Calculated properties

We ran r2SCAN with a full core hole on an O atom (of a hydroxyl; neighbours In at 2.10 Å (which has 6 O), In at 2.12 Å (6 O); H at 0.982 Å; 0.98 Å from the defect) at interstitial H (charge +1; as a hydroxyl; nearest metals In at 2.5 Å, In at 2.5 Å, In at 2.6 Å, In at 2.9 Å and Ga at 3.0 Å) in amorphous ternary oxide containing indium and gallium in a mole ratio of 2 to 1 (1 eV broadening applied, energy calibrant: measured ZnO peak) (remark: not checked against measurements; a learned potential made the glass) and found that its oxygen K-edge photoabsorption cross section at peak 1 of 4 is 0.63 Mb, its O K-edge absorption cross section at the 2nd of 4 peaks is 1.14 Mb, its σ_abs at the 3rd of 4 O K-edge peaks is 0.78 Mb and its cross section at the 4th of 4 maxima in the O K-edge XANES is 0.38 Mb. We ran ωB97X-D3(BJ) on the gas-phase reaction Ta(CH3O)3F2 + CH3OH → Ta(CH3O)4F + HF and found that its length of the reacting Ta–F bond in the first reactant is 1.93 angstrom, its Mayer's bond order for the reacting tantalum-fluorine bond in the first-listed reactant is 0.88, its Ta Hirshfeld charge (first reactant) is 0.90 e, its separation between the H and O atoms of the second reactant's reacting bond is 0.96 angstrom and its second-reactant Mayer bond order for the H–O bond that undergoes reaction is 0.98. We ran LAK with a full core hole on r2SCAN geometries on an O atom (neighbours Ga at 1.90 Å (which has 4 O), Zn at 1.98 Å (4 O), Zn at 1.99 Å (4 O), Zn at 2.03 Å (4 O)) in amorphous ternary oxide containing gallium and zinc in a mole ratio of 1 to 1 (quenched structure 7, no defects, broadening of 1 eV, energy axis shifted so the ZnO peak matches experiment) (remark: not checked against measurements; a learned potential made the glass) and found that its oxygen K-edge photoabsorption cross section at peak 1 of 2 is 1.29 Mb and its O K-edge absorption cross section at the 2nd of 2 peaks is 0.86 Mb. When an O atom (bonded to 3 Ga; 3.69 Å from the defect) (the higher in coupling of 2 such) at interstitial H (charge -1; as H on metal; nearest metals Ga at 1.5 Å, Ga at 2.6 Å, Ga at 3.4 Å, Ga at 3.4 Å and Ga at 3.5 Å) in amorphous Ga2O3 is calculated with r²SCAN (remark: such values missed their lab check; a learned potential made the glass; usually not the lowest form at this charge), the C_Q (e²qQ/h) of ¹⁷O is 6.37 MHz and the quadrupolar asymmetry is 0.48. We ran HSE06 on the Mg_Si–C_Si complex in β-Si3N4 (charge -1, spin 1/2, about C1 symmetry, nucleus: Si with 4 N at 1.70 to 1.75 Å, 1.7 Å from the atom with the most spin) (remark: the isotropic part lacks core polarization) and found that its isotropic ²⁹Si hyperfine parameter A_iso is 27.1 MHz and its anisotropic ²⁹Si hyperfine constant b (A∥ = a + 2b) is -0.96 MHz. When magnesium interstitial in amorphous CaMgSi2O6 (q = 0, ensemble mean over amorphous models, lowest-energy site in each) is calculated with PBEsol on r2SCAN geometries (remark: not checked against measurements; a learned potential made the glass), the solution energy referenced to bulk Mg is -0.36 eV and the formation energy with μ_Mg set to the energy of an isolated Mg atom is -2.08 eV. When a C_i center in monoclinic ZrO2 (total spin moment of 0 μB in the +2 charge state and 1 μB in the +1 charge state) is calculated with HSE06 (remark: one charge is never the lowest (negative U); such energies were too low in their lab check), the photon energy of vertical emission on electron capture at charge +2, if radiative is 0.34 eV and the E_opt (vertical), electron photoionization to the conduction band from charge +1 is 3.21 eV. When gaseous As(OH)3 (name: trihydroxyarsine) is calculated with binary-encounter-Bethe (BEB) theory on G0W0 levels//ωB97X-D3(BJ) (remark: not checked against measurements), the electron-impact TICS at 12 eV is 0.121 Å², the electron-impact TICS at 15 eV is 0.910 Å², the electron-impact TICS at 20 eV is 2.75 Å², the electron-impact TICS at 30 eV is 5.65 Å², the electron-impact TICS at 50 eV is 8.38 Å² and the electron-impact TICS at 70 eV is 9.22 Å². When the Ti_Mg–N_O complex in MgO (Fm-3m) (spin-1/2 center with net charge 0 and nearly C4v symmetry) is calculated with DD-PBE0 on HSE06 geometries, the integrated spin density summed over all Mg sites is 0.01 electrons, the integrated spin density summed over all N sites is -0.03 electrons, the integrated spin density summed over all O sites is 0.11 electrons and the integrated spin density summed over all Ti sites is 0.91 electrons. We ran DD-PBE0 on HSE06 geometries on the V_O–N_O complex in A-La2O3 (charge 0, spin 1/2, on the O site with 6 La at a mean 2.73 Å and the O site with 4 La at a mean 2.39 Å, about Cs symmetry, nucleus: La with 6 O at 2.30 to 2.73 Å, with the most spin) and found that its Voronoi atomic spin population ρ is 0.133 electrons. When the acid dissociation equilibrium [Co(C3H4N2)(H2O)5]³⁺ ⇌ [Co(C3H4N2)(OH)(H2O)4]²⁺ + H⁺ in water (ligand, in any protonation state: imidazole) is calculated with LC-ωPBE-D3(BJ)/SMD//B3LYP-D4 with no outer waters and a literature proton hydration energy (remark: the same calculation in ωB97M-V/SMD missed its lab check; the method's mean absolute error on like measurements is 4.1 log units; a species may have a lower form), the pKa value at 25 °C is -3.0. When the reaction Ta(N(CH3)2)5(NH3)* → Ta(HN(CH3)2)(N(CH3)2)4(NH2)* on N-terminated ε-TaN(10-11) is calculated with r2SCAN+rVV10//rev-vdW-DF2 (remark: this method puts whole depositions too far uphill), the energy change of the surface reaction, each species adsorbed on its own is -0.99 eV. We ran harmonic transition-state theory on RPBE//rev-vdW-DF2 on transfer of the cyclo-CCHCHCHCH ligand from the Ir adatom of Ir(cyclo-CCHCHCHCH)* to the Ir(211) surface (remark: an adsorbate's ring lies on the surface, and has nearly left its metal) and found that its log10 k_fwd (s⁻¹) at 200 °C is -0.8, its log10 k_fwd (s⁻¹) at 300 °C is 1.7 and its log10 k_fwd (s⁻¹) at 400 °C is 3.4. When a Si vacancy near the interface of nitrided SiO2 on the polar faces of 4H-SiC (3.8 Å into the 4H-SiC from interface 2, the C face, (000-1), of 4H-SiC against nitrided SiO2, at a site bonded to 4 C) is calculated with HISS (remark: one site in one model; one charge is only metastable; the same calculation in HSE06 missed its lab check), the E_t − E_v (-3/-4), 4H-SiC is 3.91 eV. We ran r2SCAN ΔSCF on an O atom (of a hydroxyl; neighbours Ga at 1.84 Å (which has 4 O), Zn at 2.05 Å (4 O); H at 0.981 Å; 0.98 Å from the defect) at interstitial H (charge +1; as a hydroxyl; nearest metals Ga at 2.4 Å, Zn at 2.5 Å, Ga at 3.1 Å, Ga at 3.2 Å and Ga at 3.3 Å) in a-In–Ga–Zn–O with cation ratio In:Ga:Zn = 1:4:1 (remark: a learned potential made the glass; includes a lasting rearrangement of the glass; without the cell's charged background, about 0.2 eV higher per unit of positive charge) and found that its O 1s XPS binding energy shift vs. the mean over O atoms in the defect-free film is 1.57 eV. We ran PBEsol on the polar Pca2₁ phase of ZrO2 with 6.25 cat.% Mg and 12.5 cat.% Ta (zero external stress, single Zr26Ta4Mg2O64 SQS cell, lowest-lying free (unconstrained) switching path found, 32-f.u. cell) (remark: not checked against measurements) and found that its polarization reversal barrier is 32.3 meV per formula unit. When a wurtzite AlN(0001) thin film sandwiched between HfN(110) electrodes under short-circuit conditions (film: 8 cation layers, single domain, electrodes: cubic (B1) HfN strained to film, interfaces: abrupt) is calculated with RPBE on r2SCAN+rVV10 geometries (remark: not checked against measurements), the out-of-plane electric field E_film (negative if opposed to the polarization P) is -5.8 MV/cm. When the Hf_Si–As_Si complex in α-quartz SiO2 (P3_221) (charge 0, spin 1/2, about C1 symmetry, nucleus: O with 1 Si at 1.62 Å and 1 As at 1.79 Å, 1.79 Å from the atom with the most spin) is calculated with HSE06 (remark: this charge is never the stable one), the l = 1 component of the spin population in the atom's PAW sphere is 0.153 electrons. When Cl bound to the Si vacancy in ZrSi2 (Cmcm) (lowest in energy of the symmetry-distinct Si sites, Cl coordination: 10 Si + 4 Zr) is calculated with r²SCAN (remark: rough, from a coarse k-mesh), the trace of the relaxation volume tensor is 8.7 Å^3. When the elementary step CCHCHCHCO* + * → CCHCHCHC* + O* on Pt(111) is calculated with optB88-vdW//rev-vdW-DF2 (remark: the same calculation in rev-vdW-DF2 missed its lab check), the activation energy from the adsorbed reactant is 2.20 eV. When an ordered monolayer of the alcohol C12H26O (R-OH → RO* + H*, R = dodecyl, H* on a surface anion) on bare rutile TiO2(110) (3.49 molecules per nm², 2 per cell) is calculated with rev-vdW-DF2 (remark: this kind of calculation missed its lab check; sensitive to the slab's thickness; such changes were mostly too negative; protons moved, so the layer isn't quite the equation's product), the ΔWF upon coating (vacuum-level offset, band bending not included) is -1.68 eV. We ran r²SCAN on an O atom (neighbours Zn at 2.09 Å (which has 4 O), In at 2.19 Å (5 O), In at 2.25 Å (5 O), In at 2.31 Å (4 O); 2.42 Å from the defect) at an O vacancy holding one H (charge -1; as H on metal; the missing O was bonded to 2 In and 2 Zn; nearest metals Zn at 1.8 Å, Zn at 1.9 Å, In at 2.1 Å, In at 2.6 Å and Zn at 3.7 Å) in amorphous In-Ga-Zn oxide (In:Ga:Zn = 3:1:1) (remark: such values missed their lab check; a learned potential made the glass; it may ionize in a larger cell; metals trap two of the electrons, and in HSE06 such forms are almost never as stable as charge +1) and found that its C_Q (e²qQ/h) of ¹⁷O is -1.15 MHz and its quadrupolar asymmetry is 0.72. When cleavage along a (111) plane doped with V at Rh sites in Rh (Fm-3m) (4.0 V atoms/nm² (1 per 4 primitive surface cells), charge-neutral supercell, cleaved between atomic layers 2.19 Å apart) is calculated with PBEsol on rescaled r2SCAN geometries (remark: the same calculation in r2SCAN missed its lab check; may be of another magnetic state), the change in relaxed work of separation per V atom (bulk-to-surface segregation energy, negative if embrittling) is 0.42 eV and the change in relaxed work of separation ΔW_sep/W_sep,0 relative to the pure crystal is 5.6 %. When SiH(CH3)3 on N(CH3)2/Mo(110) at a precoverage of 4.5 N(CH3)2/nm² (slab cell with a surface area of 1.12 nm²) is calculated with rev-vdW-DF2 (remark: this method missed its lab check on clean surfaces; an adsorbed state may be short-lived; it may split as it lands), the weakening of adsorption relative to the clean surface (positive if weaker) is 0.08 eV. When the reaction O(surface) + H2S(g) → S(surface) + H2O(g) on initially bare monoclinic WO3(001), after replacing 3.7 O per nm² by S (1.08 nm² cell) is calculated with r2SCAN+rVV10 (remark: not checked against measurements), the mean ΔE_rxn from zero up to this coverage is 0.12 eV and the incremental reaction energy, averaged from 2.8 per nm² up to this coverage is 0.12 eV. When the second transition state in the aqueous cleavage of the Ge-Ge bond of Ge(OH)2-Ge on an edge of a ten-atom cage cut from germanium and capped with H, as on a (100) face (a cluster model of germanium) by HF2⁻ (3 further explicit waters, etchant at 1 mol/L, associative path; at this point: Ge-Ge breaks and H transfer) is calculated with B3LYP-D4/C-PCM, the d(Ge–Ge) for the bond to the leaving group is 3.674 angstrom and the abs(ν_imag) is 33 1/cm. We ran HISS on the V_N–Hf_Al complex in wurtzite AlN (total spin moment of 1 μB in the +3 charge state and 0 μB in the +2 charge state) (remark: the pair isn't bound at some charges; such values missed their lab check) and found that its luminescence band width at 0 K for capture of an electron by the defect with charge +3 is 0.48 eV. When an Ag_i center in BiSbTe3 (P2/m) (alloy with an ordered atomic arrangement) is calculated with DD-RSH-CAM + a hydrogenic model with r2SCAN's band mass (remark: an unsure finite-size correction; a lower state may be missing; spin-orbit coupling matters here, and is left out; less sure for a partly filled d or f shell; this method missed its lab check), the charge-state transition level (+1/0) referenced to the VBM is 0.47 eV and the charge-state transition level (+1/0) under the CBM is 0.00 eV. When C on O's site in a stack of monoclinic HfO2(010) between TiN(001) electrodes with 7.5 more O per nm² (monoclinic HfO2 region, 9.9 Å away from the last atomic plane of the electrode at interface 1, bonded to 3×Hf, 9.4×10¹³ cm⁻²) is calculated with r²SCAN (remark: one site in one model), the defect charge q for the Fermi level at that of the electrode is -1 e, the defect-induced gain in Bader electrons of the electrode is -0.34, the carbon Bader charge is -1.48 e and the nearest-neighbor distance of the C atom, to Hf is 2.060 angstrom. When a near-interface H interstitial at coherently strained Al0.5Ga0.5N on GaN(0001) (2.4 Å into the Al0.5Ga0.5N from interface 1, the Ga face, (0001), of GaN against Al0.5Ga0.5N, bonded to 1 N at charge +1, bonded to 1 Al + 2 Ga at charge -1) is calculated with HSE06 (remark: one site in one model; a metastable level; this method missed its lab check), the vertical trap level above E_V of GaN, charge state 0 → -1 is 3.08 eV, the E_relax after vertical transition (0 → -1) is 1.22 eV, the vertical trap level above E_V of GaN, charge state -1 → 0 is 0.87 eV, the E_relax after vertical transition (-1 → 0) is 0.99 eV and the ΔQ between the relaxed geometries of charge states 0 and -1 is 2.0 amu^½ Å. When aqueous OH⁻ attack on the Si-H bond of SiH2(SiH3)-H, a cluster model of silicon, in the presence of N(CH3)4⁺ (microsolvated by 3 additional H2O, c(preassociated etchant) = 1 mol/L, associative path) is calculated with ωB97M-V/C-PCM//B3LYP-D4 (remark: this method missed its lab check; the change with temperature is unreliable), the log10 of the Eyring rate constant per bond (s⁻¹) at 80 °C and 1 M preassociated etchant is 2.0. When diffusion of the pair of substitutional S and a vacancy on Si sites along the coincidence interface of tetragonal MoSi2(110) with Ti-terminated TiN(111) (periodic interface cell with 4:9 surface cells, 0.1° between the lattices, TiN strain 0.9% × 0.6%) is calculated with PBEsol (remark: the same calculation in r2SCAN missed its lab check; an idealized interface), the point-defect segregation energy from bulk MoSi2 (negative if exothermic) is -1.73 eV.